{"formula": "Sc5HfN6", "sg": "C2/m", "xc": "DFT-r2SCAN", "ε2^inter(3 eV)": 5.6, "ε2^inter(5 eV)": 5.8}
{"formula": "NiRh4ZnGa2", "sg": "P4/mmm", "xc": "DFT-r2SCAN", "ρλ along the worst axis [×10⁻¹⁶ Ω m²]": 20.1, "spin polarization of the current [%]": 45}
{"formula": "BiCrO4", "sg": "Cmmm", "xc": "r²SCAN+U", "E_hull [meV atom⁻¹]": 145, "ρ_calc [g/cc]": 7.64, "formation energy with SOC [eV/atom]": -1.475}
{"formula": "Pt2Au2Zn3", "sg": "C2/m", "xc": "DFT-r2SCAN", "color coordinate L*": 80, "a*": -1, "b* value": 5, "CIELAB chroma C*": 5}
{"formula": "BaPdBi2", "sg": "Cmcm", "xc": "r²SCAN+rVV10", "ρλ along the worst axis [×10⁻¹⁶ Ω m²]": 64.7}
{"formula": "Y2RuZn", "sg": "Fm-3m", "xc": "DFT-r2SCAN", "R(450 nm) [%]": 49, "R(550 nm) [%]": 44, "R(633 nm) [%]": 46, "R(650 nm) [%]": 45}
{"formula": "RbTaTe3", "sg": "P6_3/mmc", "xc": "r²SCAN+rVV10", "dNN(Ta–Te) [Å]": 2.79, "dNN(Rb–Te) [Å]": 3.88}
{"formula": "BaSnP2", "sg": "C2/c", "xc": "r²SCAN+rVV10", "average Bader volume per Ba atom [Å3]": 28.1, "average Bader volume per Sn atom [Å3]": 21.7, "average Bader volume per P atom [Å3]": 32.9}
{"formula": "BaZn2(AsO4)2", "sg": "P2_1/c", "xc": "DFT-r2SCAN", "second-order elastic constant C46 [GPa]": -5.6}
{"formula": "C9H25NOPbSi2", "sg": "P-1", "xc": "r²SCAN+rVV10", "∂Eg/∂p [meV/GPa]": 45.2, "calculated change in band gap per unit volumetric strain [eV]": -0.38, "calculated logarithmic volume derivative of the minimum direct bandgap [eV]": -0.35, "bulk modulus B [GPa]": 8.4}
{"formula": "MnN", "sg": "F-43m", "xc": "DFT-r2SCAN", "wavelength at the reflectance minimum [nm]": 460, "reflectivity at the dip [%]": 38}
{"formula": "Y2CrO6", "sg": "C2/c", "xc": "r²SCAN with spin–orbit coupling", "spin splitting of the valence band [meV]": 0.00, "valence-band linear Rashba/Dresselhaus spin-splitting coefficient [eV Å]": 0.00, "spin-orbit-induced spin splitting in the conduction band [meV]": 0.00, "CB spin-splitting coefficient α [eV Å]": 0.00}
{"formula": "Ca4ZnIn2", "sg": "R-3m", "xc": "DFT-r2SCAN", "dNN(Ca–In) [Å]": 3.24, "dNN(Ca–Zn) [Å]": 3.26}
{"formula": "Sr2Pd6Bi", "sg": "C2/m", "xc": "DFT-r2SCAN", "Re(ε) at 633 nm": -5.0, "optical dielectric constant (imaginary part, 633 nm)": 14}
{"formula": "VCr2Mn", "sg": "F-43m", "xc": "DFT-r2SCAN", "DOS at EF [per eV per atom]": 0.19}
{"formula": "YMnFeB2", "sg": "I-4m2", "xc": "DFT-r2SCAN", "R(450 nm) [%]": 44, "R(550 nm) [%]": 44, "R(633 nm) [%]": 49, "R(650 nm) [%]": 49}